Simulation summary

According to DFT-PBEsol, CaIr2Pb7 (space group I4/mmm, no. 139) has an elastic constant C33 of 87.52 GPa, an elastic constant C44 of 13.83 GPa, a Poisson's ratio (Hill average) of 0.384, a longitudinal speed of sound in a polycrystal of 2.736 km/s, a transverse speed of sound in a polycrystal of 1.188 km/s and an elastic Debye temperature of 135.5 K.

According to vdW-DF-C09, TaPtSe2Te2 (space group P-3m1, no. 164) has an elastic constant C33 of 46.74 GPa, an elastic constant C44 of 30.71 GPa and a Poisson's ratio (Hill average) of 0.249.

At the DFT-PBEsol level, Ti5WRu4 (space group P4/mmm, no. 123) shows an elastic constant C33 of 403.0 GPa, an elastic constant C44 of 94.01 GPa, a Poisson's ratio (Hill average) of 0.297, a longitudinal speed of sound in a polycrystal of 6.234 km/s, a transverse speed of sound in a polycrystal of 3.352 km/s and an elastic Debye temperature of 457.7 K.

According to DFT-r2SCAN, Ni5Sn2 (space group P4/mmm, no. 123) has an elastic constant C33 of 203.1 GPa, an elastic constant C44 of 85.34 GPa, a Poisson's ratio (Hill average) of 0.344, a longitudinal speed of sound in a polycrystal of 5.033 km/s, a transverse speed of sound in a polycrystal of 2.452 km/s and an elastic Debye temperature of 340.9 K.